Relaxed structures from a DFT study of Te on Ge's site at the Lomer edge dislocation in Ge (Fd-3m)

They can include metastable forms and reference structures, such as a clean host or a free molecule. Learned potentials proposed many of the starting structures, and made any amorphous part.

The defect in the dipole's cell (Ge559Te, charge +2), relaxed in r2SCAN:
560
Lattice="19.962 -20.1924 -2.0262 19.9653 20.1924 1.9898 0 0 16.0607" pbc="T T T"
Ge 20.049 -18.033 -0.017
Ge 22.154 -16.592 -0.021
Ge 18.177 -16.542 -0.016
Ge 20.484 -12.271 -0.018
Ge 24.49 -12.281 -0.021
Ge 16.583 -12.21 -0.014
Ge 12.656 -12.085 -0.012
Ge 26.561 -10.866 -0.013
Ge 10.644 -10.761 -0.01
Ge 14.66 -10.763 -0.014
Ge 18.555 -10.792 -0.015
Ge 22.493 -10.824 -0.019
Ge 8.648 -6.773 -0.008
Ge 12.64 -6.772 -0.012
Ge 16.513 -6.609 -0.014
Ge 20.384 -6.493 -0.019
Ge 24.411 -6.457 -0.019
Ge 28.539 -6.305 -0.011
Ge 32.679 -6.304 -0.014
Ge 10.643 -5.474 -0.01
Ge 6.785 -5.265 -0.008
Ge 14.503 -5.265 -0.011
Ge 18.347 -5.057 -0.016
Ge 22.322 -5.033 -0.018
Ge 26.379 -4.959 -0.013
Ge 34.837 -4.959 -0.02
Ge 30.608 -4.792 0.007
Ge 9.399 -1.312 -0.009
Ge 11.889 -1.313 -0.009
Ge 5.639 -0.823 -0.004
Ge 15.649 -0.822 -0.015
Ge 1.612 -0.745 -0.001
Ge 19.677 -0.745 -0.016
Ge 23.715 -0.69 -0.015
Ge 37.504 -0.686 -0.031
Ge 27.805 -0.526 0
Ge 33.415 -0.525 -0.007
Ge 19.689 -19.442 1.989
Ge 22.331 -15.159 1.987
Ge 18.357 -15.125 1.991
Ge 20.394 -13.696 1.989
Ge 24.421 -13.745 1.986
Ge 16.517 -13.579 1.994
Ge 10.644 -9.427 1.997
Ge 14.658 -9.424 1.994
Ge 18.554 -9.399 1.992
Ge 22.491 -9.371 1.986
Ge 26.561 -9.349 1.983
Ge 30.608 -9.34 1.982
Ge 8.631 -8.102 1.999
Ge 12.655 -8.101 1.996
Ge 16.583 -7.979 1.994
Ge 20.482 -7.92 1.989
Ge 24.492 -7.924 1.987
Ge 28.579 -7.836 1.988
Ge 10.643 -4.174 1.998
Ge 6.872 -3.905 1.999
Ge 14.416 -3.905 1.996
Ge 18.164 -3.64 1.99
Ge 22.144 -3.599 1.988
Ge 26.256 -3.49 1.989
Ge 34.963 -3.49 1.982
Ge 30.61 -3.214 1.992
Ge 8.873 -2.598 1.998
Ge 12.415 -2.6 1.998
Ge 5.196 -2.219 2.003
Ge 16.092 -2.218 1.993
Ge 20.039 -2.153 1.99
Ge 24.058 -2.109 1.989
Ge 37.159 -2.107 1.973
Ge 28.223 -1.964 1.988
Ge 32.994 -1.963 1.981
Ge 8.275 1.968 2.001
Ge 13.015 1.967 1.995
Ge 4.107 2.111 2.005
Ge 17.184 2.112 1.991
Ge 21.205 2.157 1.989
Ge 25.147 2.232 1.99
Ge 36.07 2.234 1.98
Ge 28.836 2.608 1.983
Ge 32.382 2.607 1.982
Ge 10.644 3.233 1.999
Ge 6.303 3.492 2.002
Ge 14.985 3.492 1.996
Ge 19.099 3.6 1.992
Ge 23.075 3.651 1.989
Ge 26.832 3.91 1.983
Ge 34.385 3.911 1.979
Ge 30.609 4.181 1.981
Ge 8.617 7.815 2.002
Ge 12.675 7.815 1.999
Ge 16.765 7.91 1.997
Ge 20.77 7.921 1.989
Ge 24.67 7.983 1.984
Ge 28.597 8.107 1.981
Ge 10.645 9.318 2.01
Ge 14.692 9.325 2.008
Ge 18.759 9.368 1.994
Ge 22.698 9.402 1.986
Ge 26.593 9.429 1.983
Ge 24.741 13.583 1.984
Ge 16.845 13.735 1.998
Ge 20.869 13.699 1.99
Ge 22.905 15.135 1.987
Ge 18.931 15.16 1.992
Ge 20.049 -18.034 3.995
Ge 22.153 -16.593 3.993
Ge 18.177 -16.542 3.995
Ge 20.485 -12.27 3.996
Ge 24.494 -12.275 3.991
Ge 16.583 -12.209 4.001
Ge 12.656 -12.084 4.003
Ge 26.566 -10.855 3.989
Ge 10.644 -10.761 4.005
Ge 14.66 -10.762 4.002
Ge 18.556 -10.792 3.999
Ge 22.494 -10.823 3.993
Ge 8.647 -6.773 4.007
Ge 12.639 -6.772 4.003
Ge 16.513 -6.609 4.001
Ge 20.386 -6.493 3.995
Ge 24.417 -6.454 3.991
Ge 28.551 -6.306 3.988
Ge 32.666 -6.306 3.985
Ge 10.643 -5.474 4.005
Ge 6.784 -5.264 4.007
Ge 14.503 -5.265 4.003
Ge 18.349 -5.057 3.998
Ge 22.326 -5.035 3.994
Ge 26.39 -4.96 3.99
Ge 34.826 -4.96 3.983
Ge 30.608 -4.778 3.986
Ge 9.399 -1.312 4.005
Ge 11.889 -1.313 4.005
Ge 5.638 -0.823 4.01
Ge 15.649 -0.822 4
Ge 1.61 -0.746 4.012
Ge 19.679 -0.746 3.997
Ge 23.719 -0.69 3.994
Ge 37.5 -0.687 3.979
Ge 27.821 -0.542 3.991
Ge 33.398 -0.541 3.983
Ge 7.865 0.553 4.008
Ge 13.422 0.553 4.002
Ge 3.764 0.693 4.012
Ge 17.524 0.694 3.999
Ge 21.564 0.749 3.995
Ge 25.591 0.83 3.993
Ge 35.628 0.832 3.981
Ge 29.363 1.317 3.988
Ge 31.855 1.317 3.986
Ge 10.645 4.768 4.006
Ge 6.433 4.953 4.009
Ge 14.857 4.953 4.003
Ge 18.924 5.032 4
Ge 22.897 5.066 3.995
Ge 26.748 5.272 3.99
Ge 34.47 5.272 3.985
Ge 30.61 5.482 3.987
Ge 8.592 6.299 4.009
Ge 12.696 6.299 4.007
Ge 16.831 6.446 4.005
Ge 20.859 6.497 3.997
Ge 24.736 6.614 3.992
Ge 28.612 6.778 3.989
Ge 32.607 6.779 3.985
Ge 14.693 10.844 4.005
Ge 18.763 10.821 4
Ge 22.7 10.795 3.993
Ge 26.594 10.767 3.991
Ge 24.67 12.214 3.991
Ge 16.761 12.268 4.004
Ge 20.77 12.273 3.996
Ge 12.674 12.356 4.012
Ge 19.11 16.594 4
Ge 23.089 16.552 3.995
Ge 21.213 18.039 3.995
Ge 19.691 -19.44 6.003
Ge 22.33 -15.16 5.999
Ge 18.356 -15.127 6.003
Ge 20.393 -13.697 6.002
Ge 24.421 -13.745 5.994
Ge 16.517 -13.579 6.008
Ge 10.644 -9.426 6.013
Ge 14.658 -9.424 6.009
Ge 18.554 -9.399 6.006
Ge 22.491 -9.371 5.999
Ge 26.561 -9.348 5.994
Ge 30.608 -9.34 5.991
Ge 8.631 -8.102 6.014
Ge 12.655 -8.101 6.011
Ge 16.583 -7.979 6.008
Ge 20.482 -7.92 6.003
Ge 24.492 -7.924 5.995
Ge 28.579 -7.836 5.987
Ge 10.643 -4.174 6.013
Ge 6.872 -3.905 6.014
Ge 14.416 -3.905 6.011
Ge 18.164 -3.641 6.004
Ge 22.144 -3.599 6
Ge 26.256 -3.49 5.991
Ge 34.962 -3.49 5.984
Ge 30.61 -3.214 5.98
Ge 8.873 -2.598 6.012
Ge 12.415 -2.6 6.012
Ge 5.196 -2.219 6.017
Ge 16.092 -2.219 6.007
Ge 20.039 -2.153 6.005
Ge 24.058 -2.109 6
Ge 37.159 -2.108 5.984
Ge 28.223 -1.964 5.993
Ge 32.994 -1.963 5.986
Ge 8.274 1.967 6.016
Ge 13.015 1.967 6.009
Ge 4.106 2.111 6.019
Ge 17.183 2.111 6.006
Ge 21.205 2.157 6.002
Ge 25.148 2.232 5.995
Ge 36.071 2.234 5.984
Ge 28.836 2.608 5.993
Ge 32.382 2.606 5.992
Ge 10.643 3.232 6.013
Ge 6.303 3.492 6.016
Ge 14.985 3.491 6.009
Ge 19.1 3.598 6.006
Ge 23.076 3.65 6.001
Ge 26.832 3.91 5.996
Ge 34.385 3.91 5.991
Ge 30.609 4.181 5.993
Ge 8.618 7.821 6.014
Ge 12.674 7.821 6.011
Ge 16.759 7.917 6.009
Ge 20.769 7.922 6.003
Ge 24.669 7.984 5.999
Ge 28.597 8.107 5.996
Ge 10.645 9.326 6.013
Ge 14.686 9.337 6.011
Ge 18.758 9.369 6.007
Ge 22.697 9.402 6.001
Ge 26.593 9.429 5.998
Ge 24.74 13.584 5.999
Ge 16.838 13.738 6.008
Ge 20.867 13.7 6.004
Ge 22.904 15.135 6.001
Ge 18.927 15.159 6.005
Ge 20.05 -18.033 8.01
Ge 22.155 -16.591 8.007
Ge 18.179 -16.54 8.011
Ge 20.483 -12.272 8.01
Ge 24.489 -12.282 8.002
Ge 16.583 -12.21 8.015
Ge 12.656 -12.085 8.018
Ge 26.56 -10.867 7.99
Ge 10.644 -10.762 8.02
Ge 14.659 -10.763 8.016
Ge 18.555 -10.793 8.013
Ge 22.493 -10.825 8.005
Ge 8.647 -6.773 8.022
Ge 12.639 -6.772 8.018
Ge 16.512 -6.61 8.016
Ge 20.384 -6.494 8.009
Ge 24.411 -6.457 8.001
Ge 28.539 -6.304 7.987
Ge 32.678 -6.304 7.985
Ge 10.643 -5.474 8.02
Ge 6.785 -5.264 8.021
Ge 14.502 -5.265 8.018
Ge 18.347 -5.057 8.012
Ge 22.322 -5.034 8.007
Ge 26.379 -4.959 7.994
Ge 34.837 -4.959 7.986
Ge 30.608 -4.792 7.966
Ge 9.399 -1.312 8.02
Ge 11.889 -1.313 8.02
Ge 5.639 -0.823 8.025
Ge 15.648 -0.823 8.014
Ge 1.611 -0.745 8.026
Ge 19.677 -0.745 8.011
Ge 23.715 -0.689 8.005
Ge 37.503 -0.687 7.989
Ge 27.805 -0.526 7.981
Ge 33.414 -0.526 7.974
Ge 7.865 0.553 8.023
Ge 13.422 0.553 8.017
Ge 3.764 0.694 8.027
Ge 17.523 0.695 8.013
Ge 21.562 0.75 8.01
Ge 25.578 0.841 8.003
Ge 35.641 0.843 7.992
Ge 29.362 1.32 8.001
Ge 31.856 1.319 7.999
Ge 10.645 4.768 8.019
Ge 6.433 4.953 8.022
Ge 14.857 4.953 8.016
Ge 18.923 5.033 8.012
Ge 22.898 5.064 8.008
Ge 26.747 5.271 8.003
Ge 34.471 5.271 7.998
Ge 30.61 5.481 8.001
Ge 8.592 6.299 8.018
Ge 12.696 6.299 8.016
Ge 16.83 6.446 8.013
Ge 20.859 6.496 8.01
Ge 24.735 6.614 8.006
Ge 28.612 6.777 8.004
Ge 32.607 6.778 8
Ge 14.693 10.844 8.016
Ge 18.763 10.82 8.013
Ge 22.699 10.795 8.008
Ge 26.594 10.767 8.006
Ge 24.67 12.214 8.006
Ge 16.76 12.268 8.012
Ge 20.77 12.273 8.01
Ge 12.673 12.357 8.011
Ge 19.11 16.594 8.011
Ge 23.089 16.552 8.009
Ge 21.213 18.039 8.009
Ge 30.608 -3.066 9.829
Ge 19.695 -19.438 10.019
Ge 22.33 -15.159 10.016
Ge 18.356 -15.126 10.02
Ge 20.394 -13.696 10.018
Ge 24.421 -13.744 10.011
Ge 16.517 -13.579 10.024
Ge 10.644 -9.427 10.028
Ge 14.658 -9.425 10.024
Ge 18.552 -9.401 10.021
Ge 22.485 -9.377 10.014
Ge 26.538 -9.374 10.003
Ge 30.608 -9.369 10.007
Ge 8.632 -8.103 10.029
Ge 12.655 -8.102 10.026
Ge 16.582 -7.979 10.023
Ge 20.479 -7.92 10.017
Ge 24.484 -7.927 10.006
Ge 28.567 -7.879 9.953
Ge 10.643 -4.175 10.027
Ge 6.873 -3.905 10.029
Ge 14.415 -3.906 10.026
Ge 18.16 -3.642 10.019
Ge 22.134 -3.6 10.013
Ge 26.232 -3.493 9.994
Ge 34.984 -3.494 9.986
Ge 8.873 -2.598 10.027
Ge 12.414 -2.6 10.028
Ge 5.197 -2.218 10.032
Ge 16.09 -2.217 10.022
Ge 20.033 -2.151 10.019
Ge 24.043 -2.102 10.016
Ge 37.173 -2.1 10
Ge 28.157 -1.92 10.004
Ge 33.059 -1.92 9.996
Ge 8.275 1.968 10.03
Ge 13.014 1.967 10.024
Ge 4.107 2.111 10.034
Ge 17.183 2.111 10.02
Ge 21.203 2.158 10.017
Ge 25.146 2.236 10.012
Ge 36.072 2.237 10.001
Ge 28.835 2.609 10.007
Ge 32.383 2.607 10.006
Ge 10.643 3.234 10.027
Ge 6.303 3.492 10.03
Ge 14.984 3.492 10.024
Ge 19.098 3.601 10.02
Ge 23.073 3.652 10.017
Ge 26.832 3.912 10.011
Ge 34.385 3.912 10.007
Ge 30.609 4.181 10.008
Ge 8.616 7.815 10.026
Ge 12.675 7.815 10.024
Ge 16.764 7.91 10.021
Ge 20.771 7.921 10.017
Ge 24.67 7.983 10.014
Ge 28.597 8.106 10.011
Ge 10.645 9.318 10.015
Ge 14.692 9.325 10.012
Ge 18.759 9.367 10.018
Ge 22.697 9.401 10.015
Ge 26.593 9.428 10.013
Ge 24.741 13.583 10.013
Ge 16.844 13.735 10.018
Ge 20.869 13.699 10.018
Ge 22.905 15.135 10.016
Ge 18.93 15.16 10.018
Ge 20.05 -18.033 12.028
Ge 22.155 -16.591 12.024
Ge 18.179 -16.54 12.028
Ge 20.483 -12.272 12.027
Ge 24.489 -12.281 12.021
Ge 16.583 -12.21 12.031
Ge 12.656 -12.085 12.033
Ge 26.562 -10.866 12.019
Ge 10.644 -10.762 12.036
Ge 14.659 -10.763 12.032
Ge 18.555 -10.793 12.03
Ge 22.492 -10.824 12.023
Ge 8.648 -6.774 12.037
Ge 12.639 -6.773 12.034
Ge 16.511 -6.611 12.031
Ge 20.377 -6.498 12.026
Ge 24.386 -6.473 12.021
Ge 28.327 -6.483 12.017
Ge 32.892 -6.484 12.016
Ge 10.643 -5.473 12.036
Ge 6.786 -5.264 12.037
Ge 14.502 -5.264 12.034
Ge 18.345 -5.055 12.028
Ge 22.309 -5.03 12.024
Ge 26.324 -4.932 12.021
Ge 34.893 -4.932 12.014
Te 30.61 -4.779 12.016
Ge 9.399 -1.312 12.035
Ge 11.889 -1.313 12.035
Ge 5.64 -0.823 12.041
Ge 15.647 -0.822 12.03
Ge 1.613 -0.745 12.043
Ge 19.675 -0.746 12.028
Ge 23.711 -0.688 12.025
Ge 37.507 -0.685 12.009
Ge 27.801 -0.514 12.022
Ge 33.418 -0.513 12.013
Ge 7.866 0.554 12.039
Ge 13.421 0.554 12.032
Ge 3.766 0.695 12.042
Ge 17.521 0.696 12.029
Ge 21.557 0.753 12.026
Ge 25.571 0.845 12.023
Ge 35.647 0.847 12.012
Ge 29.362 1.326 12.018
Ge 31.856 1.326 12.017
Ge 10.645 4.767 12.035
Ge 6.432 4.952 12.038
Ge 14.858 4.952 12.032
Ge 18.923 5.033 12.029
Ge 22.897 5.065 12.025
Ge 26.747 5.271 12.02
Ge 34.47 5.271 12.015
Ge 30.61 5.48 12.017
Ge 8.592 6.297 12.034
Ge 12.697 6.297 12.031
Ge 16.83 6.447 12.03
Ge 20.859 6.497 12.026
Ge 24.735 6.614 12.021
Ge 28.612 6.777 12.019
Ge 32.606 6.778 12.015
Ge 14.717 10.819 12.026
Ge 18.769 10.815 12.028
Ge 22.701 10.793 12.023
Ge 26.595 10.766 12.021
Ge 24.671 12.214 12.021
Ge 12.685 12.313 11.976
Ge 16.769 12.266 12.023
Ge 20.773 12.273 12.024
Ge 19.118 16.593 12.025
Ge 23.092 16.551 12.024
Ge 21.218 18.042 12.024
Ge 19.692 -19.44 14.036
Ge 22.33 -15.159 14.032
Ge 18.356 -15.127 14.038
Ge 20.394 -13.697 14.034
Ge 24.421 -13.745 14.03
Ge 16.517 -13.579 14.039
Ge 10.644 -9.427 14.043
Ge 14.658 -9.425 14.039
Ge 18.552 -9.4 14.038
Ge 22.486 -9.376 14.032
Ge 26.539 -9.373 14.034
Ge 30.609 -9.369 14.027
Ge 8.632 -8.102 14.045
Ge 12.655 -8.101 14.042
Ge 16.582 -7.979 14.04
Ge 20.479 -7.92 14.036
Ge 24.484 -7.926 14.037
Ge 10.644 -4.175 14.043
Ge 6.874 -3.905 14.045
Ge 14.415 -3.906 14.042
Ge 18.161 -3.642 14.036
Ge 22.136 -3.601 14.035
Ge 26.233 -3.494 14.048
Ge 34.985 -3.492 14.041
Ge 8.873 -2.598 14.043
Ge 12.415 -2.6 14.043
Ge 5.198 -2.218 14.048
Ge 16.09 -2.217 14.038
Ge 20.034 -2.151 14.037
Ge 24.044 -2.102 14.034
Ge 37.174 -2.1 14.019
Ge 28.158 -1.921 14.039
Ge 33.058 -1.919 14.032
Ge 8.274 1.968 14.046
Ge 13.015 1.967 14.04
Ge 17.183 2.112 14.037
Ge 21.203 2.158 14.035
Ge 25.145 2.235 14.034
Ge 36.072 2.238 14.023
Ge 28.835 2.608 14.029
Ge 32.383 2.607 14.027
Ge 10.643 3.233 14.043
Ge 6.303 3.492 14.046
Ge 14.984 3.492 14.04
Ge 19.098 3.601 14.037
Ge 23.073 3.652 14.033
Ge 26.832 3.912 14.027
Ge 34.385 3.912 14.024
Ge 30.609 4.181 14.026
Ge 8.614 7.811 14.044
Ge 12.677 7.811 14.042
Ge 16.765 7.911 14.039
Ge 20.771 7.921 14.034
Ge 24.67 7.983 14.029
Ge 28.598 8.106 14.027
Ge 10.645 9.309 14.043
Ge 14.69 9.326 14.041
Ge 18.76 9.368 14.037
Ge 22.698 9.401 14.031
Ge 26.594 9.428 14.028
Ge 24.743 13.582 14.029
Ge 16.87 13.719 14.039
Ge 20.876 13.695 14.034
Ge 22.908 15.137 14.032
Ge 18.944 15.164 14.036
Ge 28.569 -7.878 14.083
Ge 4.107 2.111 14.051
Ge 30.61 -3.065 14.205
Ge 13.422 0.554 16.048
Ge 17.523 0.696 16.045
Ge 21.561 0.751 16.042
Ge 25.577 0.842 16.043
Ge 35.64 0.844 16.032
Ge 29.362 1.32 16.036
Ge 31.856 1.32 16.034
Ge 14.858 4.952 16.048
Ge 18.923 5.033 16.045
Ge 22.897 5.065 16.042
Ge 26.747 5.271 16.036
Ge 34.471 5.271 16.032
Ge 30.61 5.481 16.034
Ge 16.83 6.447 16.049
Ge 20.859 6.496 16.043
Ge 24.735 6.614 16.037
Ge 28.611 6.777 16.035
Ge 32.607 6.778 16.031
Ge 18.769 10.816 16.046
Ge 22.702 10.793 16.039
Ge 26.595 10.766 16.036
Ge 24.672 12.214 16.037
Ge 20.773 12.273 16.043
Ge 19.119 16.593 16.047
Ge 23.093 16.551 16.041
Ge 21.219 18.042 16.041
Ge 7.866 0.553 16.054
Ge 3.765 0.695 16.058
Ge 10.645 4.767 16.051
Ge 6.432 4.952 16.055
Ge 8.592 6.297 16.055
Ge 12.697 6.297 16.052
Ge 14.717 10.818 16.056
Ge 12.686 12.314 16.107
Ge 16.769 12.266 16.054
